DFT results

compound	space group	system	measured	functional	remark	formation enthalpy [eV]
Al4TeSe2S	P3m1	neutral Se vacancy (site 1 of 2), 32-atom cell, from the pure elements	-	PBE+D3	doubtful: it includes the strain energy of another functional's geometry	3.43
gray tin (Sn)	-	neutral interstitial copper atom, 32-atom host supercell, chemical potentials taken from the elemental phases	-	PET-MAD-S 1.6 (machine-learned potential)	-	1.24
NbSiC2	No. 160	neutral missing niobium atom, 28-atom host supercell, chemical potentials taken from the elemental phases	-	SevenNet-l3i5 (machine-learned potential)	-	4.38
In2GaAl2N5	No. 160	neutral indium on the aluminum site (site 1 of 2), 30-atom host supercell, chemical potentials taken from the elemental phases	-	AM05	-	2.56
GaAlP2	P3m1	neutral P vacancy (next to 3 Al and 1 Ga), 36-atom cell, from the pure elements	-	PBE	doubtful	3.91
fcc Al	-	neutral interstitial nitrogen atom, 27-atom host supercell, chemical potentials taken from the elemental phases	-	r2SCAN	-	-0.88
WMoS2Se2	No. 187	neutral missing sulfur atom, (0001) biaxial strain ε = -1.5% (indexed on the ordered crystal's axes), 24 atoms per cell, elemental reference states	-	PBE	doubtful: it includes the strain energy of another functional's geometry	2.80
GeSi4C	No. 156	neutral missing silicon atom (site 3 of 4), 24-atom host supercell, chemical potentials taken from the elemental phases	-	PBEsol	-	2.54
InGa2Al3N6	No. 1	neutral missing nitrogen atom (site 1 of 6), 24-atom host supercell, chemical potentials taken from the elemental phases	-	LAK	doubtful: it includes the strain energy of another functional's geometry	4.47
LaNi2B2C	No. 139	neutral missing boron atom, 30-atom host supercell, chemical potentials taken from the elemental phases	-	PBEsol	-	3.09
Sn2SeS3	No. 164	neutral selenium on the tin site (next to 4 S and 2 Se), 36-atom host supercell, chemical potentials taken from the elemental phases	-	optB88-vdW	doubtful: it includes the strain energy of another functional's geometry	1.89
hexagonal antiperovskite LiBa3N	-	neutral missing nitrogen atom, 30-atom host supercell, chemical potentials taken from the elemental phases	-	LDA	doubtful: it includes the strain energy of another functional's geometry	2.53
In2ScN3	Cmc21	neutral Sc vacancy, 24-atom cell, from the pure elements	-	PET-OMat-S (machine-learned potential)	-	9.56
CaF2-type NiSi2	-	neutral missing nickel atom, Ni-rich case, periodic cell with 24 atoms	-	AM05	doubtful: it includes the strain energy of another functional's geometry	2.52
Ta5As4	No. 87	neutral missing tantalum atom (12-fold site), As-rich case, periodic cell with 27 atoms	-	r2SCAN	doubtful: it includes the strain energy of another functional's geometry	1.79
trigonal Te	No. 154	neutral interstitial oxygen atom, referenced to the elemental phases, 27 atoms per supercell, biaxial ε_∥ = +1% in (0001)	-	r2SCAN+rVV10	doubtful: it includes the strain energy of another functional's geometry	-0.46
WSSe	P-6m2	neutral S vacancy, 24-atom cell, from the pure elements	-	optB88-vdW	doubtful: it includes the strain energy of another functional's geometry	3.56
MgZnO2	No. 156	neutral magnesium on the zinc site, 36-atom host supercell, chemical potentials taken from the elemental phases	-	PET-OMat-S+D3(BJ) (machine-learned potential)	-	-2.52
Be	No. 194	neutral single vacancy, 72-atom host supercell, chemical potentials taken from the elemental phases	Be (hcp, P63/mmc): vacancy formation energy = 0.86 eV	PBE+rVV10L	doubtful: it includes the strain energy of another functional's geometry	0.90
PdAu	No. 166	neutral palladium on the gold site, Au-rich case, periodic cell with 32 atoms	-	PET-OMAD-S (machine-learned potential)	-	0.18
Al2SeS	-	neutral missing aluminum atom (next to 1 Al and 3 Se) in a sheet, 36-atom host supercell, chemical potentials taken from the elemental phases	-	PBE	doubtful: it includes the strain energy of another functional's geometry	2.70
WN	No. 186	neutral interstitial boron atom, N-rich case, periodic cell with 36 atoms	-	PET-OMat-S (machine-learned potential)	-	0.29
In6P4SbAs	No. 6	neutral antimony on the indium site (site 1 of 6), 24-atom host supercell, chemical potentials taken from the elemental phases	-	PBEsol	-	1.80
Al2PAs	Cm	neutral P-on-As antisite, under -3.6% of biaxial strain in the (11-20) plane ({110} on the underlying cubic axes), 36-atom cell, from the pure elements	-	PBEsol	-	-0.41
In2AlSb2As	No. 156	neutral interstitial oxygen atom, 24-atom host supercell, chemical potentials taken from the elemental phases	-	LDA	doubtful: it includes the strain energy of another functional's geometry	-2.27
Ba2OI2	No. 72	neutral interstitial lithium atom, 30-atom host supercell, chemical potentials taken from the elemental phases	-	LDA	-	1.01
ScInN2	No. 141	neutral indium on the scandium site, 32-atom host supercell, chemical potentials taken from the elemental phases	-	PET-MAD-S 1.6 (machine-learned potential)	-	4.63
Si2CGe	No. 160	neutral silicon on the germanium site (site 1 of 2), 32-atom host supercell, chemical potentials taken from the elemental phases	-	rSCAN	doubtful: it includes the strain energy of another functional's geometry	-0.35
Hf4S2Se3Te3	P3m1	neutral Hf vacancy (site 4 of 4), 36-atom cell, from the pure elements	-	r2SCAN+rVV10	doubtful: it includes the strain energy of another functional's geometry	5.01
Rh	P63/mmc	neutral O interstitial, 36-atom cell, from the pure elements	-	r2SCAN	-	1.24
Ge3Si	No. 187	neutral interstitial hydrogen atom, Si-rich case, periodic cell with 32 atoms	-	LDA	doubtful: it includes the strain energy of another functional's geometry	1.15
Li4AgCuBi2	No. 160	neutral missing copper atom, 32-atom host supercell, chemical potentials taken from the elemental phases	-	PBE	doubtful	-0.43